| compound | space group | method | result |
|---|---|---|---|
| AuBa₂Pt | Amm2 | DFT (r2SCAN) | volume 31.5 Å³ per atom |
| GaPtSe | P2₁/c | DFT (r2SCAN) | magnetic moment 0.00 μB per atom |